First-principles data

PET-OMat-S (machine-learned potential) gives CsNaMg₂Bi₂ in P4mm an elastic stiffness constant C44 of 3.88 GPa and a ν_H of 0.248.
HSE06 predicts that Fe5Ga in C2/m (+2.4% uniaxial strain along [010], other dimensions held) has a near-Fermi-level density of states (DOS, window half-width ≈ 0.2 eV) of 0.369 states/eV per atom, a spin polarization around the Fermi energy of -37.96 %, a max. atomic spin moment m_s of 3.097 μB, an E(ε) − E(0) of 6.477 meV atom⁻¹ and a uniaxial stress (tension positive) of 6.473 GPa.
SOGGA11-X gives In₃GaAlP₅ in R3m a calculated smallest direct gap of 3.368 eV.
r²SCAN predicts that Mg₃Zn₂S₄Te in P1 has an average distance between Mg and its 4 nearest neighbours of 2.530 Å.